Simulation summary

a single Pd adatom on bare α-Al2O3(0001), unreacted with the surface
functional: r²SCAN+rVV10
remark: this method missed its lab check
energy gain on adsorption of an isolated atom, E(slab) + E(free atom) − E(adatom/slab): 1.84 eV